Computed values

Cu2ZnGeTe4 (space group Pc, #7) (temperature: 600, bands: hse06, carriers: holes, doping: 19) was studied in strained cells' levels (r2SCAN, without spin-orbit coupling), where its holes' deformation potential equals 2.5 eV. stibnite (antimony(III) sulfide) was studied in strained cells' levels (r2SCAN, without spin-orbit coupling), where its holes' deformation potential equals 2.5 eV.